Simulation summary

1. Sc5Mg2Ni2Au [No. 127]: r²SCAN electric field gradient V_zz at Au 11.6 ×10²¹ V/m², Au-site field-gradient asymmetry parameter 0.00, magnitude of the Au quadrupole coupling constant 154 MHz, highest NQR transition frequency for Au 76.8 MHz